DFT results

| Formula | Case | Theory | Remark | Spin-down (minority) shift on doping of the lowest branch of the split conduction band edge [eV] | Spectral weight of the lowest minority-spin CBM-derived level [%] | Doping-induced energy shift of the second-lowest CBM sublevel, minority spin [eV] | Minority-spin spectral weight of the second-lowest CBM sublevel [%] | Minority-spin shift of the third-lowest conduction-band-edge sublevel upon doping [eV] | SW of the third-lowest conduction-band-edge sublevel, minority spin [%] |
|---|---|---|---|---|---|---|---|---|---|
| AlAs (F-43m) with O on 3.12% of the As sites (6.8×10²⁰ cm⁻³) | periodic array of neutral dopants, at the undoped r2SCAN lattice, site symmetry 3m, no spin-orbit coupling | HSE06 on r2SCAN geometries | not checked against measurements | -0.488 | 8 | 0.024 | 65 | 0.203 | 24 |